Computed values

At the PET-MAD-S 1.6 (machine-learned potential) level, N2H8AtCl [F-43m, No. 216] shows a highest Γ-point phonon frequency of the simulation cell of 3273 cm-1 and an E_mix (ref. NH4At and NH4Cl, both P-43m) of 26.93 meV per atom. According to PBEsol, CoGeSi [F-43m] has a min. optical phonon freq. at Γ (imag. as negative) of 240.0 cm-1, an electron-phonon mass enhancement parameter λ of 0.605 and a conduction-electron mean free path at 300 K of 5.860 nm. According to r2SCAN, ZnCu3 [Fm-3m, No. 225] (remark: without LO-TO splitting) has a maximum zone-center phonon frequency (no LO-TO splitting) of 229 cm-1. According to HSE06, AlGa4As5 [R3m, No. 160] has a calculated energy gap of 1.54 eV. In the lab, Al0.2Ga0.8As (alloy, F-43m) shows a band gap of 1.7 eV (film, host layers of quantum well solar cell). At the r2SCAN level, Pb2AlTaO6 [R-3, No. 148] shows an E_f of -2.47 eV/atom. At the HISS level, Sc3SiSe2 [Immm, No. 71] shows a volume of 20.3 Å³/atom. At the r2SCAN level, BaSrCd2F8 [Cm, No. 8] (remark: doubtful: the cell and its end members may not have kept one structure) shows an E_mix (ref. BaCdF4 and SrCdF4, both Cmc21) of 3.902 meV per atom. According to PET-OMat-S (machine-learned potential), CsNaAsH [P3m1, No. 156] has a volume of 30.4 Å³/atom. According to HSE12s, Nb2Se5 [C2/c, No. 15] has a calculated energy gap of 0.28 eV. According to GAM, CuAgB2Se4 [P-1, No. 2] has an E_f of 0.08 eV/atom. According to PET-OMat-S (machine-learned potential), Mn2GaC [P6_3/mmc, No. 194] (same cell size and shape as Mo2GaC) has a min. optical phonon freq. at Γ (imag. as negative) of 49.93 cm-1. According to HSE06+D3, CH3Cl [Cmc21] (at 1.5 GPa) has a longest Cl bond length in the first coordination shell of 1.770 Å and a change in cell volume of -12.43 %. According to HSE06, Ba3Sb2O8 [R-3m, No. 166] (same cell size and shape as Ba3As2O8) has a calculated energy gap of 4.84 eV. According to r2SCAN, Cs2LiAg3F6 [C2, No. 5] has a mean bond length between the Ag site and its 5 nearest neighbours of 2.384 Å. At the SevenNet-l3i5 (machine-learned potential) level, SnSe2O6 [P21/c] (+1.2% biaxial strain in the (100) plane) shows a volume of 16.2 Å³/atom. At the PET-OMat-S (machine-learned potential) level, InAl2NP2 [P3m1, No. 156] (at 8 GPa) shows a Tr(κ_L)/3 at 300 K of 29.74 W/mK, a basal-plane (⊥ c) lattice thermal conductivity at T = 300 K of 34.67 W/mK, a lattice contribution to the c-axis thermal conductivity at 300 K of 19.87 W/mK and an isotropic average of the lattice thermal conductivity tensor at 300 K in the absence of isotopic disorder of 29.79 W/mK. According to r2SCANh, CdMgS2 [Pmn2_1, No. 31] (-2.4% uniaxial deformation along [001]) has a calculated energy gap of 3.14 eV. At the PBEsol level, Pb3Ge5 [Amm2, No. 38] (+2.25% biaxial strain parallel to (010)) shows a density of states within about 0.2 eV of the Fermi energy of 0.264 states/eV per atom, a strain energy of 4.373 meV per atom and a mean biaxial stress (tension positive) of 0.932 GPa. According to LDA, C3Si4Ge7 [R3m, No. 160] has a density of states within about 0.4 eV of the Fermi energy of 0.098 states/eV per atom. According to HSE06, LaZrCu2Ga2 [P-6m2, No. 187] has a volume of 19.6 Å³/atom. According to r2SCAN, La2CoSn [R3m, No. 160] (remark: doubtful: the average over energy may be far from the value at the Fermi level itself, and can even change the other way) has a density of states within about 0.2 eV of the Fermi energy of 0.894 states/eV per atom. At the PBEsol level, Ru3WO8 [Immm] shows an E_f of -1.38 eV/atom. At the G0W0+BSE level, B4CO4 [I-4, No. 82] shows a lowest direct exciton binding energy of 0.534 eV, an energy of the first bright exciton of 8.001 eV and a 589 nm refractive index with excitonic contributions included of 1.861. At the r2SCAN level, BaLa2Zn2 [Cmmm, No. 65] (same cell size and shape as BaCa2Zn2) shows a mean nearest-neighbour (NN) spacing of 2.998 Å and a mean bond length between the La site and its 6 nearest neighbours of 3.207 Å.